Co2NdAs2 [I4/mmm] was studied in r2SCAN, where its ⟨V_Bader⟩(Nd) equals 19.0 Å3, its ⟨V_Bader⟩(Co) equals 12.5 Å3 and its ⟨V_Bader⟩(As) equals 19.2 Å3. OsRuTiGe [F-43m] was studied in r2SCAN, where its ⟨V_Bader⟩(Ti) equals 8.5 Å3, its ⟨V_Bader⟩(Ru) equals 16.1 Å3, its ⟨V_Bader⟩(Os) equals 18.6 Å3 and its ⟨V_Bader⟩(Ge) equals 12.5 Å3. C7H7BF3KO [Pca2_1] was studied in r²SCAN+rVV10, where its ⟨V_Bader⟩(K) equals 19.5 Å3, its ⟨V_Bader⟩(H) equals 6.7 Å3, its ⟨V_Bader⟩(B) equals 1.3 Å3, its ⟨V_Bader⟩(C) equals 11.1 Å3, its ⟨V_Bader⟩(O) equals 14.6 Å3 and its ⟨V_Bader⟩(F) equals 15.4 Å3. SnHg2Cs2Br4 [I4/mmm] was studied in r²SCAN+rVV10, where its ⟨V_Bader⟩(Cs) equals 37.3 Å3, its ⟨V_Bader⟩(Hg) equals 32.8 Å3, its ⟨V_Bader⟩(Sn) equals 22.4 Å3 and its ⟨V_Bader⟩(Br) equals 37.7 Å3. K4HfSb2F14 [P-1] was studied in r2SCAN, where its ⟨V_Bader⟩(K) equals 19.0 Å3, its ⟨V_Bader⟩(Hf) equals 9.7 Å3, its ⟨V_Bader⟩(Sb) equals 19.8 Å3 and its ⟨V_Bader⟩(F) equals 15.5 Å3. Bi2RhMg8 [C2/m] was studied in r2SCAN, where its ⟨V_Bader⟩(Mg) equals 9.3 Å3, its ⟨V_Bader⟩(Rh) equals 66.4 Å3 and its ⟨V_Bader⟩(Bi) equals 55.0 Å3. Within r2SCAN, Ba3Ca3Ag4 [Amm2] is found to have a ⟨V_Bader⟩(Ba) of 32.8 Å3, a ⟨V_Bader⟩(Ca) of 26.1 Å3 and a ⟨V_Bader⟩(Ag) of 42.8 Å3. GaRh2Si [P4/mmm] was studied in r2SCAN, where its ⟨V_Bader⟩(Rh) equals 15.9 Å3, its ⟨V_Bader⟩(Ga) equals 12.3 Å3 and its ⟨V_Bader⟩(Si) equals 9.0 Å3. Within r2SCAN, Sc3Pt2Zn3 [P-62m] is found to have a ⟨V_Bader⟩(Sc) of 11.0 Å3, a ⟨V_Bader⟩(Pt) of 26.1 Å3 and a ⟨V_Bader⟩(Zn) of 20.0 Å3. Mg2HF3 [Amm2] was studied in r2SCAN, where its ⟨V_Bader⟩(Mg) equals 4.8 Å3, its ⟨V_Bader⟩(H) equals 11.9 Å3 and its ⟨V_Bader⟩(F) equals 14.2 Å3. Within r2SCAN, Sm2Be2GeO7 [P-421m] is found to have a ⟨V_Bader⟩(Sm) of 15.1 Å3, a ⟨V_Bader⟩(Be) of 1.4 Å3, a ⟨V_Bader⟩(Ge) of 7.2 Å3 and a ⟨V_Bader⟩(O) of 13.8 Å3. GaBa2AsTe5 [Pnma] was studied in r²SCAN+rVV10, where its ⟨V_Bader⟩(Ba) equals 28.9 Å3, its ⟨V_Bader⟩(Ga) equals 17.0 Å3, its ⟨V_Bader⟩(As) equals 23.8 Å3 and its ⟨V_Bader⟩(Te) equals 43.1 Å3. Within r²SCAN+U, MnRhO4 [I41md] is found to have a ⟨V_Bader⟩(Mn) of 6.7 Å3, a ⟨V_Bader⟩(Rh) of 10.5 Å3 and a ⟨V_Bader⟩(O) of 10.5 Å3. Ag3Au2Sn [Fddd] was studied in r2SCAN, where its ⟨V_Bader⟩(Ag) equals 16.8 Å3, its ⟨V_Bader⟩(Au) equals 20.4 Å3 and its ⟨V_Bader⟩(Sn) equals 18.6 Å3. Within r2SCAN, Pa4MgO10 [I4/m] is found to have a ⟨V_Bader⟩(Mg) of 5.4 Å3, a ⟨V_Bader⟩(Pa) of 15.4 Å3 and a ⟨V_Bader⟩(O) of 12.6 Å3. Within r²SCAN+U, Na3NiSiO7C [P2_1/m] is found to have a ⟨V_Bader⟩(Na) of 8.3 Å3, a ⟨V_Bader⟩(Ni) of 8.4 Å3, a ⟨V_Bader⟩(Si) of 2.8 Å3, a ⟨V_Bader⟩(C) of 3.4 Å3 and a ⟨V_Bader⟩(O) of 15.2 Å3.